{"compound": "OH⁻ cleavage TS of the W-O bond of the WO3 cluster model WO2(OH)-OWO2OH in aqueous solution", "system": "6 further explicit waters, etchant at 1 mol/L, hydrolysis; at this point: W-O breaks", "method": "ωB97M-V/SMD//B3LYP-D4", "intrinsic atomic orbital (IAO) charge of the departing oxygen [e]": -0.73}
{"compound": "third TS in the aqueous-phase cleavage of the W-O bond of WO2(OH)-OWO2OH (a cluster model of WO3) by HF2⁻ anion with NH4⁺ cation", "system": "3 further explicit waters, etchant at 1 mol/L, its parts already together, a path on which the metal first binds the new group; at this point: W-O breaks", "method": "ωB97M-V/SMD//B3LYP-D4", "remark": "the vibrations don't confirm a saddle", "intrinsic atomic orbital (IAO) charge of the departing oxygen [e]": -0.72}